Simulation summary

At the LDA level, ordered K0.2Na0.8F (R-3m, no. 166) shows a calculated band gap of 6.48 eV.
According to HSEsol, CuRuBa2N (P4/mmm, no. 123) has a calculated band gap of 0.00 eV.
According to PBEsol, Au8SeF6 (R-3, no. 148) (cell parameters taken from Au8SF6) has a calculated band gap of 0.00 eV.
At the GW (G0W0@r2SCAN) level, calcium scandium oxide (CaSc2O4) (Cmcm, no. 63) shows a calculated band gap of 4.96 eV.
At the DSH+SOC level, Y4N2S2Se (C2/m, no. 12) shows a calculated band gap of 2.77 eV.
According to HSE06, TlTeS (P1, no. 1) (+0.75% equibiaxial strain in (001)) has a calculated band gap of 1.66 eV.
According to M06-2X, AlKSbH (R3m, no. 160) (+2% equibiaxial strain in (0001)) has a calculated band gap of 4.09 eV.
At the rSCAN level, LiLuTe2 (R-3m) shows a calculated band gap of 1.38 eV.
At the HSE12s level, cubic Laves phase Co2Nb (uniaxially strained by +3% along [111]) shows a calculated band gap of 0.00 eV. Measurements on unstrained Co2Nb (MgCu2 type, Fd-3m) find a band gap of 0 eV (a metal, no gap).
According to revTPSS, ordered AlP0.75As0.25 (P-4m2, no. 115) (+1.6% uniaxial deformation along [100], cell otherwise fixed) has a calculated band gap of 1.38 eV.
According to HSE06, Ac2S2Te (P-3m1, no. 164) has a calculated band gap of 3.09 eV.
At the PBEsol level, BeNaAs (P4/nmm, no. 129) shows a calculated band gap of 1.28 eV.
According to SCAN, TaNb2C (P63/mmc) has a calculated band gap of 0.00 eV.
According to HSE06, VSr3PO8 (R3m, no. 160) (at 2.5 GPa) has a calculated band gap of 5.68 eV.
At the r2SCAN level, NaBeN (P63/mmc) shows a calculated band gap of 1.68 eV.
According to DD-RSH-CAM, Y4Si3GeO14 (Pm, no. 6) has a calculated band gap of 8.54 eV.